DFT results

Zr2Ti3N5 (space group R-3m, #166), neutral Ti vacancy (VTi) (site 1 of 2), 40-atom cell, from the pure elements | DFT (PBEsol) | E_form: 4.09 eV